Calculated properties

formula & symmetry & functional & ΔHf [eV per atom] \\
\hline
CsPr3CTe3 & P63/m & r²SCAN+rVV10 & -1.26 \\